Calculated properties

formula, case, theory, remark, result
GeS2 glass, "reaction Ge-S + H2S → Ge-SH + H-S of one molecule with one Ge-S bond, one representative site, d(Ge–S) = 2.26 Å, ∠Ge–S–Ge = 82°, attacked Ge bound to 4 S, leaving S to 2 Ge", rev-vdW-DF2 on r²SCAN+rVV10 geometries, "barely checked against measurements; a learned potential made the glass; probably about 0.2 eV too low, to judge by coupled cluster on molecules", TS energy (relative to the isolated molecule and bare glass) 1.06 eV; activation energy relative to the molecule's lowest-energy state next to the bond 0.40 eV
wurtzite ZnO containing 16.7 at.% calcium relative to total cations, "zero stress, single Zn40Ca8O48 SQS, lowest-energy unconstrained switching path found, 48 f.u. reversed", DFT-PBEsol, not checked against measurements, ferroelectric switching barrier 44.9 meV per formula unit
aqueous [As(C2H3O2)2(OH)(H2O)], "seesaw, singlet, ligand bound by 2 carboxyl O; ligand, in any protonation state: acetate", B3LYP-D4/C-PCM with 12 explicit outer waters, -, ⟨r(As–O_carboxyl)⟩ 1.909 Å; average As–OH bond length 1.775 Å; mean bond length ⟨As–Ow⟩ 2.697 Å; H-bond count with outer waters (solute as donor) 2; H-bond count with outer waters (solute as acceptor) 5
β-Si3N4(0001) with surface densities of 6.0 nm⁻² for NH2 and 6.0 nm⁻² for NH, "loss peak (mostly the antisymmetric N-C stretch of CH3 bonded to N) in the infrared difference spectrum (after less before, reacting groups only, field normal to the surface, 20 cm-1 line width) of the step N-Hf(NH2)(NMe2)2* + NH3 → N-Hf(NH2)2(NMe2)* + HNMe2 (earlier: Hf(NMe2)4 binds at N-H and loses NMe2 as HNMe2, then NH3 replaces the grafted group's NMe2 with NH2, releasing HNMe2), 1.5 nm² supercell", r²SCAN+rVV10, such values missed their lab check in r2SCAN+rVV10; the product may have lower forms, harm. freq. 1173 1/cm
amorphous InGaO_x (In/Ga = 1/2), "O atom (neighbours Ga at 1.78 Å (which has 4 O), In at 2.14 Å (4 O), In at 2.16 Å (6 O); 2.72 Å from the defect) at an O vacancy holding one H (charge -1; as H on metal; the missing O was bonded to 3 Ga; nearest metals Ga at 1.6 Å, In at 2.2 Å, Ga at 2.3 Å, Ga at 2.9 Å and Ga at 3.4 Å)", DFT (r2SCAN), "not checked against measurements; a learned potential made the glass; metals trap two of the electrons, and in HSE06 such forms are almost never as stable as charge +1; without the cell's charged background, about 0.2 eV higher per unit of positive charge; with the core hole its sign may differ", initial-state contribution to the O 1s binding energy shift from the average over O atoms in the defect-free film -0.75 eV; initial-state ΔBE(O 1s) vs. the same atom without the defect -0.71 eV
monoclinic ZrO2, "Nb on the Zr site paired with Mg on the Zr site, charge -2, spin 1/2, about C1 symmetry, nucleus: O with 3 Zr at 2.15 to 2.26 Å and 1 Nb at 2.21 Å, 2.21 Å from the atom with the most spin", r²SCAN on HSE06 geometries, in a test radical the isotropic part was over 25% off the all-electron value, isotropic hyperfine parameter a for ¹⁷O -1.51 MHz; anisotropic part b of the ¹⁷O hyperfine interaction (A∥ = a_iso + 2b) -2.76 MHz
amorphous InGaO_x (In/Ga = 2/1), "Ga atom (bonded to 4 O at 1.81 to 1.87 Å), non-defective cell, melt-quench realization 6", DFT (r2SCAN), such values missed their lab check; a learned potential made the glass, NQCC C_Q for Ga-71 15.2 MHz; electric field gradient asymmetry parameter 0.48
the gas-phase dissociation Nb(OEt)2 → Nb(OEt) + OEt, -, CCSD(T)//ωB97X-D3(BJ), not checked against measurements; a structure keeps a stray imaginary mode, BDE at 0 K 5.39 eV